Calculated properties

CHCCCH₂CHCO(ads) → CHCCCH₂CHC(ads) + O(ads) on the Rh(211) surface by harmonic transition-state theory on RPBE//rev-vdW-DF2 -> log10 of the forward rate constant in s⁻¹ (200 °C) -3.9, log10 of the forward rate constant in s⁻¹ (300 °C) -1.2, log10 of the forward rate constant in s⁻¹ (400 °C) 0.7, log10 of the backward rate constant in s⁻¹ (300 °C, per site at unit coverages) -3.0
AlI(ads) → Al(ads) + I(ads) on Al₃Ta(110) (Al termination) by harmonic transition-state theory on rev-vdW-DF2 (remark: this method missed its lab check on barriers; the surface itself rearranges; the saddle has no imaginary mode on a rigid slab) -> log10 of the forward rate constant in s⁻¹ (200 °C) 11.6, log10 of the forward rate constant in s⁻¹ (300 °C) 11.8, log10 of the forward rate constant in s⁻¹ (400 °C) 11.9
reaction Ir(CH3C(O)CC(CH3)O)(acac)2* → Ir(acac)2* + CH3C(O)CC(CH3)O* on Ir(111), acac: acetylacetonate by harmonic transition-state theory on RPBE//rev-vdW-DF2 -> log10 of the forward rate constant in s⁻¹ (200 °C) 8.2, log10 of the forward rate constant in s⁻¹ (300 °C) 9.1, log10 of the forward rate constant in s⁻¹ (400 °C) 9.8, log10 of the backward rate constant in s⁻¹ (300 °C, per site at unit coverages) -0.6
the reaction Al(CH3)Cl2* → AlCl2* + CH3* on Mo(321) by harmonic transition-state theory on optB88-vdW//rev-vdW-DF2 (remark: the same calculation in rev-vdW-DF2 missed its lab check on barriers) -> log10 of the forward rate constant in s⁻¹ (200 °C) 9.1, log10 of the forward rate constant in s⁻¹ (300 °C) 9.8, log10 of the forward rate constant in s⁻¹ (400 °C) 10.3, log10 of the backward rate constant in s⁻¹ (300 °C, per site at unit coverages) 5.2, log10 of the reaction probability per collision from the gas (300 °C) 0.0
the reaction Ru(tmm)(CO)3* + O* → Ru(CH2C(CH)CH2)(CO)3* + OH* on Ru(10-11), tmm: trimethylenemethane by harmonic transition-state theory on optB88-vdW//rev-vdW-DF2 (remark: the same calculation in rev-vdW-DF2 missed its lab check on barriers) -> log10 of the forward rate constant in s⁻¹ (200 °C, per site at unit coverages) -0.6, log10 of the forward rate constant in s⁻¹ (300 °C, per site at unit coverages) 1.8, log10 of the forward rate constant in s⁻¹ (400 °C, per site at unit coverages) 3.5, log10 of the backward rate constant in s⁻¹ (300 °C, per site at unit coverages) -0.7
SiHCH₂CHCH₂* → SiCH₂CHCH₂* + H* on the Si-terminated NiSi₂(111) surface by harmonic transition-state theory on r2SCAN+rVV10//rev-vdW-DF2 (remark: the same calculation in rev-vdW-DF2 missed its lab check on barriers) -> log10 of the forward rate constant in s⁻¹ (200 °C) 4.4, log10 of the forward rate constant in s⁻¹ (300 °C) 5.9, log10 of the forward rate constant in s⁻¹ (400 °C) 7.0, log10 of the backward rate constant in s⁻¹ (300 °C, per site at unit coverages) 6.9
reaction SiH₂I* → SiH₂* + I* on Ru/Si-terminated CsCl-type RuSi(110) by harmonic transition-state theory on r2SCAN+rVV10//rev-vdW-DF2 (remark: the same calculation in rev-vdW-DF2 missed its lab check on barriers; no saddle was found on the path) -> log10 of the forward rate constant in s⁻¹ (200 °C) 13.0, log10 of the forward rate constant in s⁻¹ (300 °C) 13.1, log10 of the forward rate constant in s⁻¹ (400 °C) 13.1, log10 of the backward rate constant in s⁻¹ (300 °C, per site at unit coverages) 12.1
the reaction Sc(N(CH3)2)3* → Sc(N(CH3)2)2* + N(CH3)2* on Al/Sc-terminated Al3Sc(111) by harmonic transition-state theory on r2SCAN+rVV10//rev-vdW-DF2 (remark: the same calculation in rev-vdW-DF2 missed its lab check on barriers) -> log10 of the forward rate constant in s⁻¹ (200 °C) 6.0, log10 of the forward rate constant in s⁻¹ (300 °C) 7.3, log10 of the forward rate constant in s⁻¹ (400 °C) 8.3, log10 of the backward rate constant in s⁻¹ (300 °C, per site at unit coverages) 8.3, log10 of the reaction probability per collision from the gas (300 °C) 0.0